- amorphous phase of In-Ga-Zn-O with 10:1:1 cation stoichiometry, O atom (bonded to 3 In; 3.70 Å from the defect) at interstitial H (charge -1; as H on metal; nearest metals In at 1.9 Å, In at 2.1 Å, Ga at 2.3 Å, Ga at 2.6 Å and In at 2.8 Å): r2SCAN (remark: such values missed their lab check; a learned potential made the glass; usually not the lowest form at this charge) C_Q(¹⁷O) -3.47 MHz, EFG tensor asymmetry 0.74
- pristine AlN(10-10), surface Al atom (bonded to 3 N, and to Co of the adsorbate; level with the adsorbate-free surface's top heavy atom) beside intact adsorbed CoCp(CO)2, 1.08 nm⁻² coverage: r2SCAN+rVV10 minimum bond distance r_min(Al–N) 1.81 Å, Al-N bond length (max) 1.90 Å, aluminum–cobalt bond distance to the adsorbate 2.73 Å
- (0001) surface of β-Si3N4 with NH2 and NH coverages of 6.0 and 6.0 nm⁻², Co atom (in C2CoNO3; bonded to N and 2 C, and to N of the surface) of the adsorbed product of the step Co(CO)3(NO) → Co(CO)2(NO)* + CO, 0.67 nm⁻² coverage: r2SCAN ΔSCF on r2SCAN+rVV10 geometries (remark: its lab check passed, but had no case like this; its calibration, in a metal, may not carry over; the product may have lower forms; less sure, as electrons probably drifted into a level that the hole pulls down; less sure for a transition metal in a compound) binding energy Eb of the cobalt 2p3/2 level with respect to the vacuum level of the surface without adsorbates (calibrated to one measured line) 784.62 eV
- (101)-oriented alpha-cristobalite SiO2 with 4.9 Q3 Si-OH surface sites per nm², band of the Sn-O stretch of OH bonded to Sn (the higher in wavenumber of 2 such; one mode per cell) at the reacting site before the step Sn-O-H* + HfCl4 → Sn-O-HfCl3* + HCl (earlier: SnCl4 binds at O-H and loses Cl as HCl, then H2O replaces the grafted group's Cl with OH, releasing HCl (three times)), supercell cross-section 1.6 nm²: r2SCAN+rVV10 (remark: not checked against measurements) surface-normal component of the infrared intensity per cell 41 km/mol
- polar orthorhombic hafnium(IV) oxide (Pca2_1, no. 29), tantalum substituting for hafnium, charge -2, spin 1/2, about C1 symmetry, nucleus: O with 4 Hf at 2.13 to 2.25 Å, 3.67 Å from the atom with the most spin: DD-PBE0 on HSE06 geometries (remark: this charge is never the stable one; the electron may be partly the host's own) isotropic part of the ¹⁷O hyperfine tensor -5.23 MHz, ¹⁷O anisotropic hfi parameter (A∥ − a)/2 -1.43 MHz, ¹⁷O quadrupolar coupling constant CQ -1.57 MHz, spin-up minus spin-down electron count in the atom's Voronoi cell 0.020 electrons
- near-interface V_Ga at Al2SiO5/GaN(0001), d = 4.1 Å from interface 2 into GaN, (000-1) N-face of GaN abutting Al2SiO5, NN: 4 N: TASK (remark: one site in one model; a metastable level in HSE06; the defect moves or rebonds away from this site; not converged with the cell's size; the same calculation in HSE06 missed its lab check) ε(+3/+1) − E_VBM, GaN 0.23 eV, ε(+2/+1) − E_VBM, GaN 0.16 eV
- GaP (gallium monophosphide), hydrogen interstitial, net spin moment: 1 μB for charge 0, 0 μB for charge -1, metastable defect configuration for charge -1: HISS (remark: one charge is never the lowest (negative U)) ΔQ (0/-1) 2.51 amu^½ Å, maximum displacement of any atom between the q = 0 and q = -1 geometries 0.25 Å
- HCOOH* decomposition to CHOH* and O* on the (211) face of rhodium carrying 1.7 acetylacetonate groups per square nanometer, 1.78 nm² cell, acac: acetylacetonate: optB88-vdW//rev-vdW-DF2 (remark: not checked against measurements) ΔE_rxn (species adsorbed separately) -0.20 eV
- the gas-phase reaction Ti(N(CH3)2)4 + SiH3NHSiH3 → Ti(N(SiH3)2)(N(CH3)2)3 + HN(CH3)2, second reactant: a molecular model of an imide bridge; surface modeled: silicon nitride: transition-state theory with Eckart tunneling on PBE0-D3(BJ)//ωB97X-D3(BJ) (remark: not checked against measurements; one step's saddle wasn't found in DFT) log₁₀[k∞(100 °C)/(cm³ molec⁻¹ s⁻¹)] -20.3, log₁₀[k∞(200 °C)/(cm³ molec⁻¹ s⁻¹)] -19.4, log₁₀[k∞(300 °C)/(cm³ molec⁻¹ s⁻¹)] -18.8, log₁₀[k∞(400 °C)/(cm³ molec⁻¹ s⁻¹)] -18.3
- alpha-aluminum(III) oxide, cadmium substituting for aluminum, charge 0, spin 1/2, about C1 symmetry, nucleus: Cd with 6 O at 2.03 to 2.23 Å, part of the defect, 2.18 Å from the atom with the most spin: PBEsol on HSE06 geometries spin-up minus spin-down electron count in the atom's Voronoi cell 0.133 electrons
- a single Ta adatom at a close-packed step of Ni(100): transition-state theory on r2SCAN+rVV10 with RPBE's prefactor (remark: this method missed its lab check on barriers; the adatom is metastable, as it's lower once it enters or rearranges the surface) adatom jump rate per path on the terrace at 25 °C 8.4e-06 s⁻¹, adatom jump rate per path on the terrace at 100 °C 0.027 s⁻¹, adatom jump rate per path on the terrace at 250 °C 270 s⁻¹, adatom jump rate per path on the terrace at 400 °C 44000 s⁻¹
- MgZn3Se4 (P-43m), Si on Zn's site, an ordered alloy: r2SCAN N_unpaired (q = +2) 0.0, N_unpaired (q = +1) 1, N_unpaired (q = 0) 0.0